Compound, Symmetry, System, Theory, Remark, Result, experiment
Zr3Te2, "I4/mmm, No. 139", -, r2SCAN+rVV10, -, calculated band gap 0.00 eV, -
Zr4PbC2Se, "P-6m2, No. 187", -, RPA@r2SCAN, -, energy of formation -1.09 eV per atom, -
Nb7Ge, Pm-3, -, MS-PBEl, -, density of states within about 0.2 eV of the Fermi level 0.840 states/eV per atom, -
Zr6W, "R-3, No. 148", -, GAM, doubtful: it includes the strain energy of another functional's geometry, energy of formation 0.16 eV per atom, -
NbBSe, "R-3m, No. 166", -, r2SCAN+rVV10, -, density of states within about 0.2 eV of the Fermi level 0.220 states/eV per atom, -
Ag4CuNiSn2, "Pm, No. 6", "ε = +1% along [100], all other strain components zero", GGA-PBEsol, -, density of states within about 0.2 eV of the Fermi level 0.365 states/eV per atom, -
ScBiO4, "Cmmm, No. 65", +1% biaxial strain parallel to (010), evGW0@r2SCAN, -, calculated band gap 1.85 eV, -
Cd3SnSi2O8, "C2/m, No. 12", -, Hartree-Fock, -, onset of strong absorption (10 per μm) 9.468 eV; reflectance at 589 nm 5.600 %; refractive index at 589 nm 1.620; extinction coefficient at 589 nm 0.000; refractive index at 193 nm 1.727; extinction coefficient at 193 nm 0.000, -
BaBi2O4, "Fd-3m, No. 227", -, MACE-MPA-0 (machine-learned potential), -, bulk modulus 88 GPa, -
TaNb4N5, R-3m, at 3 GPa, r2SCAN meta-GGA, -, change in volume -0.906 %, -
KTiTe2, "R3m, No. 160", -, PET-OMat-S (machine-learned potential), without LO-TO splitting, top optical phonon 229 cm⁻¹, -
CoPd2Zn, "P4mm, No. 99", -, MACE-MPA-0 (machine-learned potential), without LO-TO splitting, top optical phonon 215 cm⁻¹, -
ScHf3C2O2, "P3m1, No. 156", -, GGA-PBEsol, -, energy of formation -1.87 eV per atom, -
Kr, P63/mmc, -, SOGGA, -, mean electron mass 0.54 electron masses, "Kr (solid, Fm-3m): electron mass 0.5 m_e (from Wannier series of methyl iodide impurity, impurity absorption spectra)"
AgCdAlTe3, "Cm, No. 8", -0.8% biaxial strain parallel to (001), HSE06 hybrid DFT, doubtful, hole mass (harmonic mean over directions) 0.601 m_e, -
RbKNaSb, "P6_3mc, No. 186", -, HSE06 hybrid DFT, -, onset of strong absorption (10 per μm) 2.013 eV; reflectance at 589 nm 31.46 %; refractive index at 589 nm 3.400; extinction coefficient at 589 nm 0.694; refractive index at 193 nm 0.782; extinction coefficient at 193 nm 0.867, -
HfMnPt2, "P4/mmm, No. 123", -, PET-OMat-S (machine-learned potential), -, energy of formation -0.81 eV per atom, -
AgAuSn, "F-43m, No. 216", -, WC, -, volume 21.9 Å³ per atom, -
MgAg2SiTeSe3, Cm, Cm order with 50% unlike pairs, vdW-DF-C09, doubtful: it includes the strain energy of another functional's geometry, energy of formation -0.27 eV per atom, -
C26H16S2, "P2/c, No. 13", -, RS-DDH, -, calculated smallest direct gap 4.120 eV, -
Hf4ZnGaN2, P-6m2, -, r2SCAN meta-GGA, -, volume 15.3 Å³ per atom, -
Be2Zn2STe3, R3m, +1.12% shear strain between [11-20] and [0001], HSE06 hybrid DFT, -, mean distance to the nearest neighbour 2.368 Å; shortest distance from Be to its first shell of neighbours 2.080 Å; longest distance from Be to its first shell of neighbours 2.466 Å, -
Nb3Ni2Si3Ge, "Cm, No. 8", -, HSE06 hybrid DFT, -, calculated band gap 0.00 eV, -
Pb3SnCd2Te6, "P3m1, No. 156", -, r2SCAN meta-GGA, -, volume 32.1 Å³ per atom, -